| crystal | space group | case | functional | remark | substitution energy E_sub [eV] |
|---|---|---|---|---|---|
| Cu2ZnSiS4 | Pmn21 | O substituting for S (site 2 of 3), 1 in 16 | r2SCAN meta-GGA | - | -1.5 |
| tetragonal Lu₂MnSe₄ | I4₁/amd | Ca atom occupying a Lu lattice site (Ca_Lu), sublattice concentration 1/8 | r2SCAN meta-GGA | doubtful: it includes the strain energy of another functional's geometry | 1.5 |
| tetragonal MnSb₂Yb | P4/nmm | Pb atom occupying a Sb lattice site (Pb_Sb) (8-fold site), sublattice concentration 1/16 | DFT-LDA | doubtful | 0.7 |
| monoclinic Co₂CuMnN | P2/m | Cd atom occupying a Cu lattice site (Cd_Cu), sublattice concentration 1/6 | r2SCAN+rVV10 | doubtful: it includes the strain energy of another functional's geometry | 0.1 |
| tetragonal barium tetrafluorobromate | I-4 | S atom occupying a F lattice site (S_F) (site 2 of 4), sublattice concentration 1/32 | DFT-LDA | doubtful: it includes the strain energy of another functional's geometry | 3.9 |
| Sr3AsClBr2 | P4/mmm | Se substituting for Br, 1 in 8 | HSE06 hybrid DFT | doubtful: it includes the strain energy of another functional's geometry | 1.9 |
| orthorhombic pentaniobium trisilicide | Fmmm | Mg atom occupying a Nb lattice site (Mg_Nb) (11-fold site), sublattice concentration 1/20 | PET-OMat-S (machine-learned potential) | - | 1.6 |
| α-ThSi2-type LaGe2 | I41/amd | Al substituting for Ge, 1 in 20 | PET-OMat-S (machine-learned potential) | - | 0.0 |
| orthorhombic BiCu₄Sn₃ | Pmm2 | Cd atom occupying a Bi lattice site (Cd_Bi), sublattice concentration 1/4 | MACE-MPA-0 (machine-learned potential) | - | 0.1 |
| monoclinic ordered CdSe₀.₇₅Te₀.₂₅ | Pm | P atom occupying a Se lattice site (P_Se) (site 3 of 3), sublattice concentration 1/12 | DFT (PBEsol) | - | 1.9 |
| orthorhombic CdMg₂Te₄Zn | Amm2 | Al atom occupying a Cd lattice site (Al_Cd), sublattice concentration 1/4 | HSE06 hybrid DFT | doubtful | 1.4 |
| AlB2-type zirconium diboride | - | Ir atom occupying a Zr lattice site (Ir_Zr), sublattice concentration 1/8 | DFT (PBEsol) | - | 5.0 |